First-principles data

HSE06-D3(BJ)//r2SCAN+rVV10 predicts that the reaction SiH2Cl2(g) → SiH2Cl* + Cl* (dissociative adsorption; SiH2Cl goes to the N atom and Cl to the Ga atom) at two bonded surface atoms (bare Ga and bare N) on clean GaN(10-10) (1.32 nm² cell) (remark: not checked against measurements) has a reaction energy (from the separated reactants to the product) of -3.22 eV.
rev-vdW-DF2//r2SCAN+rVV10 gives the reaction pyridine → C5H4N* + H* (by C-H scission) on clean W(110) surface (1.13 nm² cell) (remark: r2SCAN+rVV10 missed its lab check on barriers) an activation barrier (from the adsorbed state) of 0.72 eV and a transition-state energy (relative to the separated reactants) of -2.16 eV.